Computed values

K2Cd2STeSe (No. 8) by r²SCAN → shear modulus (Hill average) 9.02 GPa, Young's modulus (Hill average) 23.65 GPa, energy of mixing from K2Cd2STe2 and K2Cd2SSe2 in the C2/m structure 6.062 meV/atom, Poisson's ratio (Hill average) 0.311, longitudinal speed of sound in a polycrystal 2.850 km/s, transverse speed of sound in a polycrystal 1.492 km/s
Ni$_{3}$AgCu$_{4}$ (Pmm2) by EAM (force field) → shear modulus (Hill average) 37.34 GPa, Young's modulus (Hill average) 101.3 GPa, Poisson's ratio (Hill average) 0.356, longitudinal speed of sound in a polycrystal 4.297 km/s, transverse speed of sound in a polycrystal 2.033 km/s, elastic Debye temperature 294.5 K
NbVO$_{4}$ (Cmcm) by SevenNet-0 (machine-learned potential) → shear modulus (Hill average) 27.85 GPa, Young's modulus (Hill average) 73.75 GPa, highest zone-centre vibration of the computed cell 882.8 cm⁻¹, Poisson's ratio (Hill average) 0.324, longitudinal speed of sound in a polycrystal 5.078 km/s, transverse speed of sound in a polycrystal 2.590 km/s
Sc$_{3}$PdO (Cmcm) by SevenNet-l3i5 (machine-learned potential) → shear modulus (Hill average) 34.55 GPa, Young's modulus (Hill average) 94.54 GPa, Poisson's ratio (Hill average) 0.368, longitudinal speed of sound in a polycrystal 5.747 km/s, transverse speed of sound in a polycrystal 2.626 km/s, elastic Debye temperature 342.3 K
LaLu$_{2}$AlO$_{6}$ (Pmn2$_{1}$) by SevenNet-0 (machine-learned potential) → shear modulus (Hill average) 48.10 GPa, Young's modulus (Hill average) 128.5 GPa, Poisson's ratio (Hill average) 0.336, longitudinal speed of sound in a polycrystal 5.035 km/s, transverse speed of sound in a polycrystal 2.502 km/s, elastic Debye temperature 353.5 K
CuAu-ordered CuInS$_{2}$ by MACE-MPA-0 (machine-learned potential) → shear modulus (Hill average) 22.99 GPa, Young's modulus (Hill average) 61.38 GPa, elastic constant C11 104.8 GPa, elastic constant C12 32.40 GPa, elastic constant C13 51.85 GPa, elastic constant C33 76.40 GPa
Sr$_{4}$SnPbS$_{6}$ (C2) by SevenNet-l3i5 (machine-learned potential) → shear modulus (Hill average) 25.86 GPa, Young's modulus (Hill average) 66.18 GPa, highest zone-centre vibration of the computed cell 229.8 cm⁻¹, energy of mixing from Sr2SnS3 and Sr2PbS3 in the C2/c structure 0.990 meV/atom, Poisson's ratio (Hill average) 0.279, longitudinal speed of sound in a polycrystal 4.396 km/s
In$_{3}$GaAl$_{4}$Sb$_{7}$As (Pm) by MACE-MPA-0 (machine-learned potential) → shear modulus (Hill average) 21.74 GPa, Young's modulus (Hill average) 56.43 GPa, highest zone-centre vibration of the computed cell 311.3 cm⁻¹, energy of mixing from In3GaAl4Sb8 and In3GaAl4As8 in the Pm structure 5.186 meV/atom, Poisson's ratio (Hill average) 0.298, Vickers hardness (empirical estimate) 3.283 GPa
IrNiO4 (I41md) by r²SCAN (remark: doubtful) → shear modulus (Hill average) 93.92 GPa, Young's modulus (Hill average) 247.5 GPa, elastic constant C11 453.3 GPa, elastic constant C12 49.59 GPa, elastic constant C13 151.1 GPa, elastic constant C33 434.2 GPa
Al$_{2}$Ga$_{2}$NPAs$_{2}$ (C2) by PET-MAD-S 1.6 (machine-learned potential) → shear modulus (Hill average) 55.13 GPa, Young's modulus (Hill average) 137.4 GPa, energy of mixing from Ga4NPAs2 and Al4NPAs2 in the I-42m structure -1.421 meV/atom, Poisson's ratio (Hill average) 0.246, Vickers hardness (empirical estimate) 8.324 GPa, longitudinal speed of sound in a polycrystal 6.143 km/s
ordered Hf$_{0.2}$Zr$_{0.8}$Zn (P4/mmm) by MACE-MPA-0 (machine-learned potential) → shear modulus (Hill average) 48.19 GPa, Young's modulus (Hill average) 125.5 GPa, elastic constant C11 135.2 GPa, elastic constant C12 90.97 GPa, elastic constant C13 90.48 GPa, elastic constant C33 135.6 GPa
BePbSb$_{2}$ (I$\bar{4}$2d) by PET-OMAD-S (machine-learned potential) → shear modulus (Hill average) 21.04 GPa, Young's modulus (Hill average) 54.85 GPa, elastic constant C11 64.45 GPa, elastic constant C12 38.40 GPa, elastic constant C13 36.71 GPa, elastic constant C33 65.51 GPa
NaSi$_{5}$Ge (Cmc2$_{1}$) by MACE-MPA-0 (machine-learned potential) (remark: doubtful: it relaxed to a cell whose proportions differ from the given one's by over 8%) → shear modulus (Hill average) 31.97 GPa, Young's modulus (Hill average) 81.81 GPa, highest zone-centre vibration of the computed cell 349.4 cm⁻¹, energy of mixing from NaSi6 and NaGe6 in the Cmcm structure 1.991 meV/atom, Poisson's ratio (Hill average) 0.279, longitudinal speed of sound in a polycrystal 6.077 km/s
Au$_{8}$Al (I4/mmm) by PET-OMAD-S (machine-learned potential) → shear modulus (Hill average) 19.07 GPa, Young's modulus (Hill average) 55.02 GPa, elastic constant C11 182.9 GPa, elastic constant C12 143.5 GPa, elastic constant C13 152.5 GPa, elastic constant C33 174.3 GPa
Mg$_{3}$Ir$_{2}$CuIn$_{3}$ (P$\bar{6}$2m) by PET-MAD-S 1.6 (machine-learned potential) → shear modulus (Hill average) 41.15 GPa, Young's modulus (Hill average) 107.9 GPa, elastic constant C11 165.7 GPa, elastic constant C12 81.57 GPa, elastic constant C13 67.94 GPa, elastic constant C33 113.8 GPa
NbMo$_{2}$Al$_{12}$ (Cm) by SevenNet-l3i5 (machine-learned potential) → shear modulus (Hill average) 38.34 GPa, Young's modulus (Hill average) 102.6 GPa, highest zone-centre vibration of the computed cell 373.5 cm⁻¹, energy of mixing from MoAl4 and NbAl4 in the Cm structure 4.108 meV/atom, Poisson's ratio (Hill average) 0.338, longitudinal speed of sound in a polycrystal 6.166 km/s